Task: estimate the LDA result for ScGe3S6H3 (R3m) (remark: doubtful: it includes the strain energy of another functional's geometry).
Answer: E_form -0.3 eV atom⁻¹

Q: What does SOGGA give for Hf2Si2CGe3 (Cmm2)?
A: The E_form is 0.1 eV atom⁻¹.

Task: estimate the OFR2 result for ThCr2Si2-type BaPd2As2 (at a pressure of 4.5 GPa).
Answer: density of states within about 0.2 eV of the Fermi energy 0.421 states/eV per atom

Q: What does PBEsol give for Nb2Si2CGe3 (Cmm2)?
A: The average volume per atom is 17 Å³/atom.

Q: What does HSE06 give for Pb2Mg2SSe3 (P3m1)?
A: The density ρ is 4.896 g/cm³, the average distance from each atom to its closest neighbor is 2.641 Å, the a is 4.191 Å, the cell parameter along the c axis is 16.32 Å and the average distance from the Mg site to its 4 nearest neighbors is 2.558 Å.

Q: What does HSE06+D3(BJ) give for ErSeBr (Pmmn) (remark: not the ground state)?
A: The theoretical band gap is 3.0 eV.

Q: What does MACE-MPA-0 (machine-learned potential) give for MoMn2AlB4 (Pmmm)?
A: The average volume per atom is 9 Å³/atom.

Q: What does HSE06 give for Zn2HgTe3 (P1)?
A: The theoretical minimum direct band gap is 0.760 eV.

Task: estimate the AM05 result for MgSc2N (P63/mmc).
Answer: density of states within about 0.2 eV of the Fermi energy 1.000 states/eV per atom

Task: estimate the r²SCAN+D3(BJ) result for W2MoSe6 (P-6m2) (at 0.5 GPa).
Answer: average volume per atom 21 Å³/atom

Q: What does PBEsol give for Sr4Ag3Ga (Pmm2)?
A: The average volume per atom is 30 Å³/atom.

Task: estimate the SCAN result for D024 TiPt3 (+1.5% (10-10) biaxial strain).
Answer: density of states within about 0.4 eV of the Fermi energy 0.537 states/eV per atom

Q: What does r2SCAN give for 33R-silicon carbide (+2.4% equibiaxial strain in (10-10), other strain components zero)?
A: The theoretical minimum direct band gap is 3.484 eV.
Experiment gives unstrained SiC (cubic, F-43m) a smallest direct gap of 6.0 eV (300 K).

Task: estimate the PBEsol result for TiMo2 (P63/mmc) (remark: without LO-TO splitting).
Answer: maximum zone-center phonon frequency (no LO-TO splitting) 349 cm-1

Task: estimate the PET-MAD-S 1.6 (machine-learned potential) result for Ge13C3 (R3m).
Answer: E_form 0.4 eV atom⁻¹

Task: estimate the optPBE-vdW result for Cu2CrCl6 (R3).
Answer: density of states within about 0.2 eV of the Fermi energy 0.911 states/eV per atom, spin polarization near the Fermi level 90.83 % and highest spin magnetic moment among all atomic sites 2.658 μ_B